Simulation summary

one H2O molecule on free-standing graphene with a four-atom hole (one C and its three neighbours), at the transition state for passing through by r2SCAN+rVV10 -> d(O–H)_max in the molecule 0.960 Å, enlargement of the opening, measured as the mean in-plane movement of the guest's nearest neighbours away from it 0.11 Å, maximum atomic displacement Δr_max within the membrane 0.17 Å, ΔE_def of the membrane 0.40 eV